Compound, Symmetry, Case, Theory, Result
Co2 Zn1, "P-3m1, #164", (01-11)-oriented surface, r2SCAN+rVV10, surface formation energy 2.0 J/m²
Cs2 Ge4 Mg1, "Pccn, #56", -, hybrid DFT (HSE06), theoretical min. direct gap 1.96 eV; theoretical band gap including spin-orbit coupling 1.53 eV